monoclinic Ga2O3, vacancy on the O sublattice, +2 charged defect on a 4-coordinated O site | HSE (remark: a lower structure may have been missed; this charge state may not be the stable one) | shortest vacancy–Ga distance: 2.22 Å | Ga-to-vacancy distance d(Ga–vac) for the 2nd–3rd closest Ga atoms: 2.30 Å | radial distance r from the vacancy to its 4th nearest gallium atom: 2.83 Å